gaseous GaMe(nPr)⁻, singlet, anion of: methyl(propyl)gallium by ωB97X-D3(BJ) -> Hirshfeld charge on the Ga atom -0.18 e, Hirshfeld charge on the methyl ligand -0.39 e, Hirshfeld charge on the propyl ligand -0.43 e
interstitial H in amorphous In-Ga-Zn oxide (In:Ga:Zn = 1:3:6), 154-atom sample no. 4 by DD-PBE0 + transition-state theory with r²SCAN prefactors (remark: a learned potential made the glass; the activation energy is too high, to judge by measurements) -> log10 of the defect's diffusivity in cm²/s (charge +1, at 100 °C) -15.4, log10 of the defect's diffusivity in cm²/s (charge +1, at 200 °C) -12.4, log10 of the defect's diffusivity in cm²/s (charge +1, at 300 °C) -10.5, log10 of the defect's diffusivity in cm²/s (charge +1, at 400 °C) -9.2
TiI3* → TiI2* + I* on C49 TiSi2(021) (Si-terminated, a < c < b setting) by rev-vdW-DF2 (remark: this method missed its lab check) -> activation barrier from the adsorbed reactant 0.24 eV
gaseous SiH(CH3)3 by ωB97X-D3(BJ) -> dipole moment 0.64 D
ZnInGaO4 [R3m], K on Zn's site, with the pure elements as reservoirs by HSE06 (remark: a lower state may be missing; not checked against measurements) -> formation energy with Fermi level in mid gap 3.23 eV, most stable charge with Fermi level in mid gap -1 e, formation energy with Fermi level at valence band top (charge +1) 4.02 eV, formation energy with Fermi level at valence band top (charge 0) 4.04 eV, formation energy with Fermi level at valence band top (charge -1) 4.75 eV
gaseous Mo(CH2CHCH2)4, 10 Pa in 100 Pa of N2 by unimolecular rate theory on r²SCAN-D4//PBE0-D3(BJ) (remark: the same calculation in ωB97M-V missed its lab check on main-group rates) -> log10 of an upper bound on the total one-step unimolecular decomposition rate in s⁻¹ (100 °C) -1.9, log10 of an upper bound on the total one-step unimolecular decomposition rate in s⁻¹ (200 °C) 3.1, log10 of an upper bound on the total one-step unimolecular decomposition rate in s⁻¹ (300 °C) 5.7, log10 of an upper bound on the total one-step unimolecular decomposition rate in s⁻¹ (400 °C) 6.5, temperature at which an upper bound on the total one-step unimolecular decomposition rate reaches 0.01 s⁻¹ 100 °C
bare (-111) surface of monoclinic HfO2, band of the antisymmetric deformation of CH3 bonded to N (mixed with the umbrella of CH3 bonded to N; the higher in wavenumber of 2 such; 2 modes per cell) at the reacting site after the step SiMe3(NMe2) → SiMe3* + NMe2*, 1.3 nm² cell by PBEsol (remark: such values missed their lab check in r2SCAN+rVV10; the product may have lower forms) -> harmonic wavenumber (intensity-weighted mean) 1463 cm-1
CH2CNHCH2* → CH2CNHCH* + H* on Rh(111) by harmonic transition-state theory on optB88-vdW//rev-vdW-DF2 (remark: the same calculation in rev-vdW-DF2 missed its lab check on barriers) -> log10 of the forward rate constant in s⁻¹ (200 °C) 7.1, log10 of the forward rate constant in s⁻¹ (300 °C) 8.2, log10 of the forward rate constant in s⁻¹ (400 °C) 9.0, log10 of the backward rate constant in s⁻¹ (300 °C, per site at unit coverages) 7.4
gas-phase ligand exchange Cu(Me-amd) + BH3 → CuH + BH2N(C(CH3)(NCH3))(CH3), Me-amd: N,N'-dimethylacetamidinate by ωB97X-D3(BJ) -> reaction entropy at 298 K and 1 bar -0.1 J/(mol K), zero-point contribution to the reaction enthalpy 4.1 kJ/mol
the aqueous cleavage of the Si-O bond of Si(OH)3-OZr(OH)3 (a cluster model of a silicate of Zr) by H3PO4, 3 further explicit waters, etchant at 1 mol/L, associative path by r²SCAN-D4/SMD//B3LYP-D4 (remark: this method missed its lab check; the change with temperature is unreliable; the metal has fewer neighbors than in many solids, so may react far more easily than its film; the metal may hold too few waters; forms with a further bridge, which can be much lower, were left out) -> log10 of the Eyring rate per bond in s⁻¹ (80 °C, 1 mol/L of etchant) 2.3, log10 of the Eyring rate per bond in s⁻¹ (160 °C, 1 mol/L of etchant) 4.2
SiO2-covered Si(110), O atom (bonded to 1 H at 0.97 Å and 2 Si at 1.74 to 1.87 Å; bonded to the added H; 1.0 Å into the amorphous SiO2 from the interface) at interstitial H (charge +1; 1.2 Å into the amorphous SiO2 from the interface) in a stack by HSE06 (remark: one small model of the interface) -> intrinsic-atomic-orbital (IAO) charge of O (ground state) -0.73 e
O vacancy with 2 N in place of 2 O beside it near the interface of amorphous HfO2 on amorphous In3GaZn2O8, 0.5 Å into the amorphous In3GaZn2O8 from interface 1 by HISS (remark: one site in one model; a lower structure may be missing; the defect moves or rebonds away from this site; a nearby site is lower; a lower state of another sort isn't counted; not checked against measurements) -> passivation reaction energy (negative if exothermic) exchanging atoms with N2 molecules and O2 molecules (Fermi level at mid-gap of amorphous In3GaZn2O8) 5.69 eV
ZrSiO4 in the amorphous state, reaction Si-O + H2O → Si-OH + H-O of one molecule with one Si-O bond, at one 1.67 Å bond picked as typical, with the attacked Si bonded to 4 O, and the leaving O to 1 Si and 2 Zr at angles of 126° and 129° to the bond by r²SCAN on r²SCAN+rVV10 geometries (remark: barely checked against measurements; a learned potential made the glass; other bonds change too; probably about 0.2 eV too low, to judge by coupled cluster on molecules; the search is unsure in glasses with a metal; the attacked bond doesn't fully break) -> transition-state energy (relative to the free gas and the empty glass) 1.42 eV
amorphous Al2O3 surface with an OH density of 7.2 nm⁻², reaction O-H* + Ru(tmm)(CO)3 → O-Ru(CO)3(tmm·H)* (Ru(tmm)(CO)3 = tricarbonyl(trimethylenemethane)ruthenium) at a full inhibitor layer of acetic acid (bound by AcOH + OH* → C2H3O2* + H2O; 5.4 per nm²), 1.11 nm² cell, gas at 10 Pa by transition-state theory on ωB97M-V//r²SCAN+rVV10 (remark: not checked against measurements; a surface atom is drawn up, over an unknown barrier; from a constrained structure, not a true saddle; one patch of a glass that a learned potential made; the final products' energy is unknown; the reference layer relaxed to a lower form; the slab has a lower form; with estimated vibrations) -> log10 of the net rate per site in s⁻¹, ignoring competing reactions (150 °C) -44.0, log10 of the net rate per site in s⁻¹, ignoring competing reactions (250 °C) -35.9, log10 of the net rate per site in s⁻¹, ignoring competing reactions (350 °C) -30.4
4-atom Ag cluster on the Ag(111) surface, unreacted with the surface by r²SCAN+rVV10 (remark: this method missed its lab check) -> energy of the heaped or upright form less the flat-lying form 0.58 eV
gaseous Si(vinyl)3⁺, singlet, cation of: trivinylsilicon by ωB97X-D3(BJ) -> zero-point energy 3.544 eV